We ran r2SCAN+rVV10 on the reaction Ga-O + H2O → Ga-OH + H-O of one molecule with one Ga-O bond in a-InGaZnO₄ (at one 1.91 Å bond picked for a low transition state, with the attacked Ga bonded to 5 O, and the leaving O to 2 Ga and 1 In at angles of 104° and 105° to the bond, before the molecule comes) (remark: a learned potential made the glass) and found that its q_Bader(attacked Ga) is 1.94 e and its QTAIM charge of the leaving O atom is -1.28 e.